Calculated properties

Ag2AlGaS4 in I-4 by B3LYP (remark: doubtful: it includes the strain energy of another functional's geometry) -> energy of mixing from AgGaS2 and AgAlS2 in the I-42d structure 1.248 meV/atom
Ca3SiO5 in P-43m by rigid-ion Morse (force field) -> shear modulus (Hill average) 34.81 GPa, Young's modulus (Hill average) 93.63 GPa, elastic constant C11 126.3 GPa, elastic constant C12 87.59 GPa, elastic constant C44 51.58 GPa, Poisson's ratio (Hill average) 0.345 [experiment: Ca3SiO5 (phase not stated): Young's modulus = 135 GPa]
MoSSe in Pnma by r2SCAN -> density of states within about 0.4 eV of the Fermi level 0.397 states/eV per atom
MgNaAgSnS4 in I-4, +0.8% uniaxial strain along [001] by r2SCAN -> theoretical band gap 1.88 eV
Zn2SnSiN4 in I-4, -1% biaxial strain in the (001) plane by r2SCAN -> energy relative to the unstrained cell 1.672 meV/atom, mean in-plane stress, positive in tension -2.307 GPa
Sb2O3 in P21/c, -1.2% biaxial strain in the (010) plane by PET-OMat-S+D3(BJ) (machine-learned potential) -> lowest optical phonon at the zone centre (negative if imaginary) 26.16 cm⁻¹
Sr2Co2GaGe in P4mm by PBEsol -> bulk modulus 28 GPa
Sr2CuO2Cl in R-3m, on the lattice of Sr2CuO2Br by DD-PBE0 -> theoretical smallest direct gap 5.291 eV